Computed values

- c-BN, O–vacancy defect pair ($\mathrm{O_{N}}$–$\mathrm{V_{N}}$), charge +1, spin 1/2, about Cs symmetry, nucleus: B with 4 N at 1.54 to 1.57 Å, 2.3 Å from the atom with the most spin, mean of 2 alike: DFT-HSE06 (remark: this charge is never the stable one; in a test radical the isotropic part was over 25% off the all-electron value) principal ¹¹B hyperfine value (smallest in size) 14.8 MHz, principal ¹¹B hyperfine value (middle in size) 15.6 MHz, principal ¹¹B hyperfine value (largest in size) 18.1 MHz, core-polarization part of the isotropic ¹¹B hyperfine coupling 0.17 MHz